Simulation summary

PET-OMAD-S (machine-learned potential) run on Si4C3Ge (P3m1) (remark: doubtful: it includes the strain energy of another functional's geometry) finished: heat of formation = 0.04 eV per atom
PET-OMat-S (machine-learned potential) run on Cd1 Hg1 S4 Zn2 (P1, #1), 54% unlike-species pairs, P1 ordering finished: heat of formation = -0.59 eV per atom
DFT-PBEsol run on N4 Nb1 Ti3 (Cmmm, #65) finished: heat of formation = -1.74 eV per atom
PET-OMat-S (machine-learned potential) run on Mn1 Zn3 (Cmmm, #65) (remark: not the ground state) finished: heat of formation = 0.01 eV per atom
DFT-PBE run on Au4 Sb4 Si1 Sn1 (Amm2, #38) (remark: doubtful: it includes the strain energy of another functional's geometry) finished: heat of formation = 0.14 eV per atom
DFT-PBE run on ordered In0.5Ga0.5P (P3m1, #156) finished: heat of formation = -0.28 eV per atom
DFT-PBE run on Co1 Ni1 Si2 (Pmc2_1, #26) (remark: doubtful: it includes the strain energy of another functional's geometry) finished: heat of formation = -0.51 eV per atom
WC run on Fe1 La4 Mn3 Si4 (Pmm2, #25) (remark: doubtful: it includes the strain energy of another functional's geometry) finished: heat of formation = -0.52 eV per atom
optB88-vdW run on Cd4 S2 Se1 Te1 (P4mm, #99) (remark: doubtful: it includes the strain energy of another functional's geometry) finished: heat of formation = -0.53 eV per atom
DFT-PBE run on Ga5 Ni1 Sn2 Tm2 (P4mm, #99) finished: heat of formation = -0.28 eV per atom
revPBE run on ordered SnSe0.5Te0.5 (R-3m, #166) finished: heat of formation = -0.32 eV per atom
PET-OMat-S (machine-learned potential) run on Ge1 Mo1 Si3 Ti3 (Pm, #6) finished: heat of formation = -0.57 eV per atom
AM05 run on monoclinic hafnia (P2_1/c, #14) (remark: doubtful: it includes the strain energy of another functional's geometry) finished: heat of formation = -3.47 eV per atom [measured: formation enthalpy = -1144.7 kJ/mol (monoclinic, 298 K)]
vdW-DF-cx run on Cu2GaBSe4 (I-4) (remark: doubtful: it includes the strain energy of another functional's geometry) finished: heat of formation = -0.27 eV per atom
DFT-r2SCAN run on ordered Hf0.5Zr0.5O2 (Pmmn, #59) (remark: doubtful: it includes the strain energy of another functional's geometry) finished: heat of formation = -3.82 eV per atom
PBE+D3(BJ) run on WMoSe3Te (P3m1) finished: heat of formation = -0.51 eV per atom